Computed values

[G0W0@r2SCAN, before the exciton] Al9 C10 Mg5 Y1 (#1): calculated QP gap Eg (G₀W₀, no e–h interaction) = 2.47 eV
[G0W0@r2SCAN, before the exciton] Sc3IrO6 (R-3): calculated QP gap Eg (G₀W₀, no e–h interaction) = 4.11 eV